First-principles data

Formula  Space group  System  Theory  Remark  Result
the aqueous cleavage of the Ge-Ge bond of Ge(OGeH3)3-GeH3 (a cluster model of germanium under its native oxide) by F⁻  -  3 further explicit waters, etchant at 1 mol/L, associative path  ωB97M-V/SMD//B3LYP-D4  this method missed its lab check  relative electronic energy of the product complex (separated reactants set to zero) -53.2 kJ mol⁻¹
AlN  -  hafnium–germanium complex (Hf<sub>Al</sub>–Ge<sub>Al</sub>), charge 0, atom: N with 3 Al at 1.80 to 2.00 Å and 1 Hf at 2.00 Å, 2.0 Å from the defect  HSE06 ΔSCF on r2SCAN geometries  such values missed their lab check  ΔBE(N 1s) vs. defect-free bulk -1.45 eV
beta-Ga<sub>2</sub>O<sub>3</sub>  #12  magnesium–aluminum complex (Mg<sub>Ga</sub>–Al<sub>Ga</sub>), ground-state configuration in each charge state  HSE06 hybrid DFT  the supercell may bias an open shell's anisotropy; not checked against measurements  lowest diagonal component of the elastic dipole tensor in its principal axes, for charge state +1 and a Fermi level at the valence band edge (positive if it swells the crystal) -0.3 eV; intermediate principal double-force moment of the defect (elastic dipole, positive = expansive), charge +1, Fermi level at the top of the valence band 2.6 eV; largest principal value of the elastic dipole tensor in charge state +1 with the Fermi level at the VBM (positive for lattice expansion) 4.2 eV
gaseous TaH2(PH2)Cp2  -  -  ωB97X-D3(BJ)  -  net dipole moment 5.14 D